Calculated properties

1. RuH(PF3)3/RuAl(110) with mixed Al/Ru termination: rev-vdW-DF2 (remark: some starts fell apart, so it may be short-lived) shortest bond from adsorbate Ru to surface Al 2.61 Å, shortest bond from adsorbate Ru to surface Ru 2.95 Å, shortest bond from adsorbate H to surface Ru 1.78 Å, longest Ru-P bond length within the adsorbate 2.21 Å, longest F-P bond length within the adsorbate 1.61 Å, Ru-H bond length within the adsorbate 1.86 Å